Task: estimate the HSE06 at r2SCAN's lattice result for a vacancy of Hf next to interstitial H in HfZrO4 (space group Pc) (polar orthorhombic phase, Hf and Zr in alternate (001) planes, charge -3, C1 symmetry, local vibrational mode: the highest of 2, mainly a stretch of O-H).
Answer: harmonic vibrational frequency 3784 cm⁻¹

Q: What does HSE06 on r2SCAN+rVV10 geometries give for a rutile cell of 8 TiO2 formula units in which 1 Mg and 2 Sb occupy Ti sites (lowest-energy configuration found, zero stress, space group Imm2) (remark: not checked against measurements)?
A: The calculated E_g is 3.7 eV.

Task: estimate the r2SCAN+rVV10 result for monoclinic (P21/c) HfO2 with Ni on 9.38% of the cation sites and compensating vacancies on 4.69% of the O sites (stress-free, one quasi-random Hf29Ni3O61 cell) (remark: an electronic state is unsure).
Answer: orientationally averaged static dielectric constant, clamped cell 16.4, smallest principal component of the clamped static dielectric tensor 14.3, second-largest principal static permittivity at constant strain 17.0 and largest principal low-frequency dielectric constant, clamped (fixed strain) 17.8

Q: What does r²SCAN give for two MnP-type PtSi(010) crystals separated by 7 atomic planes of rock-salt TaN(111) with Ta termination (bottom-to-top order, 1:4:1 commensurate interface supercell (surface cells per layer), max. strain 2.9%, layer-to-layer twist of close-packed rows 15°, then 15°) (remark: this method missed its lab check; an idealized interface; a layer is distorted or partly rebuilt)?
A: The work of adhesion between the TaN and the upper PtSi is 4.10 J m⁻².

Q: What does B3LYP-D4/C-PCM give for the aqueous cleavage of the Ga-O bond of [Ga(H2O)5-OH2]³⁺ by water (+3 explicit H2O, pure H2O, H2O exchange) (remark: this method missed its lab check; continuum solvation is poor at so high a charge; ωB97M-V's barriers on metals are below measured ones)?
A: The rise in G at 25 °C evaluated between the same two points as the ωB97M-V barrier is 45.7 kJ/mol.

Q: What does r²SCAN give for Al on Si's site next to a vacancy of C in 4H-SiC (space group P63mc) (4H polytype, charge +1, on the C site with 4 Si at 1.89 Å and the Si site with 4 C at 1.88 to 1.89 Å) (remark: the vacancy's electrons may be shared out unevenly)?
A: The C Bader charge (mean of 3 atoms, 2.4 Å from defect centre) is -2.78 e, the Si Bader charge (mean of 3 atoms, 2.5 Å from defect centre) is 2.15 e, the C Bader charge (mean of 6 atoms, 3.2 Å from defect centre) is -2.70 e, the Si Bader charge (mean of 3 atoms, 3.8 Å from defect centre) is 2.73 e and the C Bader charge (mean of 4 atoms, 4.0 Å from defect centre) is -2.71 e.

Task: estimate the GGA-PBEsol result for the Σ13 (001) twist grain boundary in fcc Ir (remark: the same calculation in r2SCAN missed its lab check).
Answer: grain boundary energy 1.518 J m⁻²

Task: estimate the RPBE//rev-vdW-DF2 result for surface decomposition of CH3O* to CH3* + O* on the Si termination of NbSi2(10-12) (remark: not checked against measurements; the surface itself rearranges).
Answer: reaction energy at infinite separation of the adsorbed species -1.09 eV

Task: estimate the HSE06-D3(BJ) on r2SCAN+rVV10 geometries result for a bilayer of H-WSTe (S-W-Te from the bottom) on WSe2 in AbA BcB stacking (site letters run upward, cations lowercase and anions uppercase, layers constrained to equal in-plane lattice constants) (remark: not checked against measurements).
Answer: electrostatic potential offset between vacuum plateaus (top minus bottom) 1410.9 mV

Task: estimate the scalar-relativistic LDA result for the Cs + Tl system (two neutral atoms in free space) (lowest state found, head-on (180° c.m. scattering), c.m. energies) (remark: not checked against measurements).
Answer: classical turning point at 300 eV 1.051 angstrom, classical turning point at 1000 eV 0.788 angstrom and classical turning point at 3000 eV 0.578 angstrom

Task: estimate the PBEsol on HSE06 geometries result for P on O's site in MgO (space group Fm-3m) (charge 0, spin 1/2, about D3d symmetry, nucleus: P with 6 Mg at 2.31 Å, part of the defect and with the most spin).
Answer: spin density integrated over the atom's Voronoi cell 0.537 electrons

Task: estimate the r2SCAN with HSE06 band edges result for Ti(i) in monoclinic B4C (boron carbide) (space group Cm) (at the chemical-potential limit giving the lowest formation energy, Δμ(Ti) = -3.05 eV (elemental reference)) (remark: a lower state may be missing; not checked against measurements).
Answer: defect formation enthalpy with the Fermi energy at midgap 7.75 eV

Task: estimate the r2SCAN+rVV10 result for a surface O atom (bonded to Si, and to C of the adsorbate; 1.9 Å below the adsorbate-free surface's top heavy atom) beside reacted hexafluorobutadiene (inserted into a surface Si-O bond) on dried amorphous SiO2, with strained, exposed Si and 1.4 free OH per nm² (coverage 0.69 per nm²) (remark: one small patch, and a learned potential made the glass; the surface is metastable, as it has a lower form; other products may be lower).
Answer: O–Si bond length 1.65 angstrom and O(surface)-C(adsorbate) bond distance 1.35 angstrom

Task: estimate the PBEsol with a finer k-mesh on r2SCAN+rVV10 geometries result for the TiN/Al0.67Sc0.33N/TiN stack in short circuit ((0001)-oriented wurtzite film, N-terminated (111) electrodes) (monodomain ordered-alloy ferroelectric (zigzag minority-cation chains) 8 cation layers thick, B1 TiN constrained to its in-plane lattice, abrupt interfaces) (remark: the same calculation in HSE06 missed its lab check; the electrode is strained by up to 5.6%).
Answer: electron Schottky barrier height with polarization pointing away from the interface 2.11 eV, electron Schottky barrier height with polarization pointing toward the interface 2.13 eV, hole SBH at the interface on the tail side of the polarization vector 0.69 eV and Φ_p (P pointing toward the interface) 0.66 eV

Q: What does ωB97M-V//ωB97X-D3(BJ) give for the gas-phase dissociation PdCl2⁻ → PdCl⁻ + Cl (remark: not checked against measurements)?
A: The D(0 K) is 4.39 eV.

Q: What does LAK + defect scattering theory give for Mg(Al) in tetragonal Al3Zr (zirconium trialuminide) (space group I4/mmm) (4e sublattice of Al, Strukturbericht D0_23) (remark: not checked against measurements)?
A: The Tr(Δρ_0)/(3c) (c → 0) is 3.09 μΩ cm per at.%.